Calculated properties

Within ωB97M-V/SMD//B3LYP-D4, the fourth transition state in the aqueous cleavage of the Si-O bond of Si(OSiH3)2(O⁻)-OSiH3 (a cluster model of SiO2 in an alkali) by acid hydrolysis with H3O⁺ (3 further explicit waters, etchant at 1 mol/L, associative path; at this point: Si-O breaks) is found to have a Si-O WBO (bond to leaving group) of 0.19, an IAO charge on the central Si atom of 1.91 e and a charge of the departing O atom in the intrinsic atomic orbital basis of -0.87 e.
the first intermediate in the aqueous cleavage of the Si-O bond of SiF3-OGa(OH)2(H2O) (a cluster model of a silicate of Ga) by water (3 further explicit waters, in pure water, associative path; at this point: adduct) was studied in ωB97M-V/SMD//B3LYP-D4, where its Si-O WBO (bond to leaving group) equals 0.77, its IAO charge on the central Si atom equals 1.98 e and its charge of the departing O atom in the intrinsic atomic orbital basis equals -1.03 e.
the third transition state in the aqueous cleavage of the Si-O bond of SiH(OSiH3)2-OSiH3 (a cluster model of hydrogen silsesquioxane) by HF2⁻ (3 further explicit waters, etchant at 1 mol/L, associative path; at this point: Si-O breaks) was studied in ωB97M-V/SMD//B3LYP-D4, where its Si-O WBO (bond to leaving group) equals 0.23, its IAO charge on the central Si atom equals 1.68 e and its charge of the departing O atom in the intrinsic atomic orbital basis equals -0.89 e.
the first saddle point on the reaction path for Si–O bond rupture by HF in water-solvated Si(OH)F2-OSiH3 (cluster model for SiO2) (1 further explicit water, etchant at 1 mol/L, associative path; at this point: Si-F forms and H transfer) was studied in ωB97M-V/SMD//B3LYP-D4, where its Si-O WBO (bond to leaving group) equals 0.73, its IAO charge on the central Si atom equals 2.02 e, its charge of the departing O atom in the intrinsic atomic orbital basis equals -1.02 e and its Wiberg bond order of the Si–F bond being formed equals 0.25.
Within ωB97M-V/SMD//B3LYP-D4, the second transition state in the aqueous cleavage of the Si-O bond of SiF3-OSi(OH)3 (a cluster model of SiO2) by acetic acid (3 further explicit waters, etchant at 1 mol/L, associative path; at this point: Si-O forms) is found to have a Si-O WBO (bond to leaving group) of 0.68, an IAO charge on the central Si atom of 2.00 e, a charge of the departing O atom in the intrinsic atomic orbital basis of -1.03 e and a Wiberg bond order of the Si–O bond being formed of 0.10.
the first transition state in the aqueous cleavage of the Si-O bond of Si(OSiH3)2(O⁻)-OSiH3 (a cluster model of SiO2 in an alkali) by HF (3 further explicit waters, etchant at 1 mol/L, associative path; at this point: Si-F forms) was studied in ωB97M-V/SMD//B3LYP-D4, where its Si-O WBO (bond to leaving group) equals 0.70, its IAO charge on the central Si atom equals 1.90 e, its charge of the departing O atom in the intrinsic atomic orbital basis equals -1.01 e and its Wiberg bond order of the Si–F bond being formed equals 0.18.
the second intermediate in the aqueous cleavage of the Si-O bond of SiF3-OSi(OH)3 (a cluster model of SiO2) by F⁻ (4 further explicit waters, etchant at 1 mol/L, associative path; at this point: adduct) was studied in ωB97M-V/SMD//B3LYP-D4, where its Si-O WBO (bond to leaving group) equals 0.59, its IAO charge on the central Si atom equals 1.97 e and its charge of the departing O atom in the intrinsic atomic orbital basis equals -1.05 e.
the first intermediate in the aqueous cleavage of the Si-O bond of Si(OH)3-OH by HF2⁻ with NH4⁺ (3 further explicit waters, etchant at 1 mol/L, its parts already together, associative path; at this point: adduct) was studied in ωB97M-V/SMD//B3LYP-D4, where its Si-O WBO (bond to leaving group) equals 0.49.